Simulation summary

Calculations on Pb₂MgGeSe₃S (#25) with HSE06 hybrid DFT yield an energy of mixing from Pb2MgGeS4 and Pb2MgGeSe4 in the Pmm2 structure of 7.001 meV/atom.